Calculated properties

r²SCAN ΔSCF on r²SCAN+rVV10 geometries run on α-cristobalite SiO2(101) with 4.9 single silanols per nm², F atom (in F4W; bonded to W; accepting an H bond from O; one of 2 alike) of the adsorbed product of the step O-H* + O-WF5* → (O)2WF4* + HF (earlier: WF6 binds at O-H and loses F as HF), coverage 0.61 per nm² (remark: not checked against measurements; the product may have lower forms) finished: F 1s BE shift, initial-state part (reference: F bonded to W in gas-phase WF6) = -0.55 eV
r²SCAN ΔSCF on r²SCAN+rVV10 geometries run on hydroxylated wurtzite ZnO(10-10), with 3.0 terminal OH, 3.0 bridging OH and 3.0 H2O per nm², F atom (in F5W; bonded to W) of the adsorbed product of the step O-H* + WF6 → O-WF5* + HF, coverage 0.75 per nm² (remark: not checked against measurements; the product may have lower forms) finished: F 1s BE shift, initial-state part (reference: F bonded to W in gas-phase WF6) = -2.52 eV
r²SCAN ΔSCF on r²SCAN+rVV10 geometries run on pristine monoclinic HfO2(001), F atom (bonded to Xe) of intact adsorbed XeF2, coverage 0.95 per nm² (remark: not checked against measurements; the surface is metastable, as it has a lower form; at best metastable, as a reacted form is lower) finished: F 1s BE shift, initial-state part (reference: F bonded to Xe in gas-phase XeF2) = 1.30 eV
r²SCAN ΔSCF on r²SCAN+rVV10 geometries run on bare TiN(100) surface, F atom (bonded to C, and to Ti of the surface; one of 2 alike) of intact adsorbed CH2F2, coverage 0.86 per nm² (remark: not checked against measurements) finished: F 1s BE shift, initial-state part (adsorbate-free surface WF added, reference: F bonded to C in gas-phase CH2F2) = 1.10 eV